| Compound | Space group | System | Method | Electron affinity χ [eV] |
|---|---|---|---|---|
| sulvanite NbCu3Te4(110) slab | P-43m | outermost layer half a layer of Cu2Te2, subsurface CuNbTe2, from the bulk band edges | r2SCAN+rVV10 | 3.56 |